Simulation summary

Task: estimate the r2SCAN+rVV10 result for OH-terminated amorphous HfO₂ (6.7 nm⁻² initially) after OH-to-Br exchange of 6.7 nm⁻² (in-plane supercell area: 1.20 nm2) (remark: a rebuilt layer, which a real surface needn't reach; one patch of a glass that a learned potential made).
Answer: Q_Bader (mean) of added Br bound to 2 Hf -0.64 e and average Br–Hf distance for added Br with 2 bonded Hf neighbours 2.781 angstrom